{"compound": "aqueous cleavage of the Si-O bond of Si(OH)3-OH by NH2OH (by its O)", "system": "plus 3 explicit H2O, etchant conc. 1 M, proceeding associatively", "method": "r²SCAN-D4/SMD//B3LYP-D4", "remark": "this method missed its lab check; in ωB97M-V/SMD it lies below a neighboring minimum, so is no barrier from that side", "relative Gibbs energy of TS3 (Si-O scission, 25 °C, separated reactants = 0) [kJ mol⁻¹]": 65.1}
{"compound": "wurtzite GaN alloyed with Zn and Hf at 16.7% and 16.7% of the cation sites, respectively", "system": "(0001) film, εxx = εyy = +2%, single SQS cell (Ga32Zn8Hf8N48)", "method": "PBEsol", "remark": "the same calculation in r2SCAN+rVV10 missed its lab check", "ε∞ perpendicular to c": 6.60, "optical dielectric constant along the c-axis": 6.81}
{"compound": "clean (110) facet of W", "system": "reaction Hf(NMe2)4 → Hf(NMe2)3* + NMe2* (Hf(NMe2)4 = tetrakis(dimethylamido)hafnium) at a full inhibitor layer of bis(dimethylamino)dimethylsilane (bound by SiMe2(NMe2)2 → SiC4H12N* + C2H6N*; 1.3 per nm²), 1.48 nm² periodic slab, gas held at 10 Pa", "method": "transition-state theory on r²SCAN+rVV10", "remark": "not checked against measurements; an unconfirmed saddle; the inhibitors move aside, over an unknown barrier; with estimated vibrations", "log10 of the prefactor of the reaction from the adsorbed state in s⁻¹ at 250 °C": 8.2, "base-10 logarithm of the unimolecular rate constant from the adsorbed state in s⁻¹ at 250 °C": -11.9}
{"compound": "substitutional fluorine impurity (F_O) in low-density (5.24 g cm⁻³) amorphous InGaZnO4", "system": "on a fourfold-coordinated O site with Ga (1.86, 1.90 Å) and Zn (2.03, 2.27 Å) neighbors in the defect-free host", "method": "HISS", "remark": "a learned potential made the glass; not checked against measurements; one site in one model; the ion has left its site, so it's more like an interstitial near a neutral vacancy", "(1-/1+) transition level below the conduction band [eV]": -0.16}
{"compound": "gaseous NiCl2(py)", "system": "py: pyridine", "method": "ωB97M-V//PBE0-D3(BJ)", "ground-state spin multiplicity": 3}
{"compound": "gas-phase dissociative ionization e⁻ + SiH3CH2SiH2Me → SiH3CH2SiH2⁺ (rearranged) + CH3 + 2 e⁻", "system": "parent molecule: 1,3-disilabutane", "method": "B2GP-PLYP-D3(BJ)//ωB97X-D3(BJ)", "remark": "not checked against measurements", "thermodynamic threshold (T = 0 K) [eV]": 10.31}
{"compound": "H on S's site in free-standing monolayer 1T-PtS2", "method": "rev-vdW-DF2", "favoured charge state q for EF in the middle of the gap [e]": 0.00}
{"compound": "vacancy-compensated Mn-doped Pca2₁ Hf0.5Zr0.5O2, Mn on 6.25% of cation sites and vacancies on 3.12% of O sites", "system": "unstressed, disorder represented by a single Hf15Zr15Mn2O62 quasirandom cell", "method": "r²SCAN+rVV10", "volume per cation [Å3]": 33.55, "average polar anion displacement relative to the fluorite structure [Å]": 0.265, "net spin magnetization per simulation cell (FM initial moments) [Bohr magnetons]": 10}
{"compound": "gas-phase dissociative ionization e⁻ + FeCp(CO)2 → FeCp(CO) + CO⁺ + 2 e⁻", "method": "B2GP-PLYP-D3(BJ)//ωB97X-D3(BJ)", "remark": "not checked against measurements; spin-contaminated", "thermodynamic threshold (T = 0 K) [eV]": 16.29}
{"compound": "cyclic adsorbate cyclo[C(CH2CH3)CH2CH2CH2CH2CH2] on a Ru(10-15) slab", "method": "rev-vdW-DF2", "closest C(ads)–Ru(surf) contact [Å]": 2.13, "closest H(ads)–Ru(surf) contact [Å]": 1.88, "longest C-C bond length in the adsorbate [Å]": 1.53, "r(C–H) within the adsorbate [Å]": 1.19}
{"compound": "an isolated pair of neutral As and Re atoms", "system": "lowest electronic state found, relative to the separate atoms", "method": "scalar-relativistic PBE0", "remark": "not checked against measurements", "interatomic potential at 0.35 Å [eV]": 8501.4, "interatomic potential at 0.4 Å [eV]": 5788.2, "interatomic potential at 0.45 Å [eV]": 4076.2, "interatomic potential at 0.5 Å [eV]": 2927.8, "interatomic potential at 0.6 Å [eV]": 1531.7, "interatomic potential at 0.7 Å [eV]": 844.1}
{"compound": "Al substituting for Ti in a TiN(001)/monoclinic HfO2(010)/TiN(001) stack carrying 3.7 extra O atoms per nm²", "system": "at interface 1, in the electrode monolayer next to the oxide, with 5 N–defect and 1 O–defect bonds, 9.4×10¹³ cm⁻²", "method": "PBEsol", "remark": "one site in one model; not checked against measurements", "formation energy at the electrode's Fermi level, against fcc Al and hcp Ti [eV]": 1.55}
{"compound": "polar orthorhombic (Pca21) Hf0.5Zr0.5O2", "system": "(111) film at +3% biaxial strain, one quasi-random Hf16Zr16O64 cell, uniform polarization reversal with oxygen crossing the cation planes, through Pbcm", "method": "r²SCAN+rVV10", "remark": "this method missed its lab check; real films switch at far lower fields", "theoretical intrinsic coercivity from the steepest slope of the polarization-reversal path, forward [MV/cm]": 16.2, "intrinsic Ec from the steepest slope of the path (backward) [MV/cm]": 16.4}
{"compound": "Zn-O bond cleavage in Zn(OH)(H2O)2-OSn(OH)3 (a cluster model for In, Ga, Zn or Sn oxides such as IGZO or ITO) by OH⁻ in aqueous solution", "system": "extra explicit H2O: 3, etchant: 1 mol/L, reaction type: hydrolysis", "method": "LC-ωPBE-D3(BJ)/SMD//B3LYP-D4", "remark": "this method missed its lab check; the metal has fewer neighbors than in many solids, so may react far more easily than its film; the metal may hold too few waters; ωB97M-V's barriers on metals are below measured ones; forms with a further bridge, which can be much lower, were left out", "free energy of activation ΔG_act (25 °C, max. rise from reactants or any prior minimum) [kJ mol⁻¹]": 63.6, "log10 of the pseudo-first-order Eyring rate constant per bond in s⁻¹ at 25 °C and 1 mol/L etchant": 1.7}
{"compound": "elementary step *SiF + *H → *HF + *Si on the Si-terminated (011) surface of PtSi (b < a < c setting)", "method": "RPBE//rev-vdW-DF2", "remark": "not checked against measurements", "reaction energy relative to isolated adsorbed species, without coadsorbate interactions [eV]": 1.79}
{"compound": "amorphous Si3N4 surface with 4.3 NH2 and 4.3 NH groups per nm²", "system": "O atom (in C6MoO6; bonded to C, and to Si of the surface) of reacted Mo(CO)6 (turned into C6H2MoNO6 (with NH2 from the slab, on Si)), adsorption density 0.86 nm⁻²", "method": "HSE06 ΔSCF on r²SCAN+rVV10 geometries", "remark": "not checked against measurements; one small patch, and a learned potential made the glass; the surface is metastable, as it has a lower form; other products may be lower", "core-level O 1s binding-energy shift (relative to O bonded to C in gaseous hexacarbonylmolybdenum) [eV]": -3.25}